## ZrLaSb (space group No. 129)
r2SCAN+rVV10 results
elastic shear modulus: 38 GPa
E: 97 GPa

## ScGdB4 (space group No. 191)
r2SCAN meta-GGA results
elastic shear modulus: 166.3 GPa
E: 379 GPa

## CrB-type scandium monosilicide
DFT (PBE) results
elastic shear modulus: 70 GPa
E: 172 GPa

## RbCoSn3 (space group P63/mmc)
r2SCAN+rVV10 results
elastic shear modulus: 8 GPa
E: 22 GPa

## TiCuAl (space group Imma)
r2SCAN meta-GGA results
elastic shear modulus: 92 GPa
E: 225 GPa

## Os3CoNbTa3 (space group No. 166)
r2SCAN meta-GGA results
elastic shear modulus: 63 GPa
E: 177 GPa

## Gd2In (space group P63/mmc)
DFT (PBE) results
elastic shear modulus: 25 GPa
E: 64 GPa

## WTa2LuB8 (space group No. 191)
r2SCAN meta-GGA results
elastic shear modulus: 211 GPa
E: 506 GPa

## BeLiSb (space group No. 216)
r2SCAN meta-GGA results
elastic shear modulus: 54.6 GPa
E: 125 GPa

## InNaRb2F6 (space group No. 225)
r2SCAN meta-GGA results
elastic shear modulus: 25 GPa
E: 64 GPa

## CaCo2O4 (space group P21/m)
r2SCAN+rVV10 results
elastic shear modulus: 78 GPa
E: 203 GPa

## Heusler GaZrNi2 (space group No. 225)
DFT (PBE) results
elastic shear modulus: 24.9 GPa
E: 71 GPa